Computed values

Compound	Symmetry	Case	Theory	Electronic DOS in a window of about ±0.2 eV centered on the Fermi energy [states/eV per atom]
(110) ZrAgAl surface	I4mm, #107	10.7 Å thick film	GGA-PBEsol	0.643
SnGeTe3	Ima2	-	r²SCAN	0.358